Task: estimate the r²SCAN result for monoclinic BeAg2SiTe2Se2 (space group C2, monoclinic).
Answer: median optical transition energy E_med 4.734 eV and energy of mixing ΔE_mix (reference states: BeAg2SiTe4 and BeAg2SiSe4, both in space group I-4) 14.06 meV per atom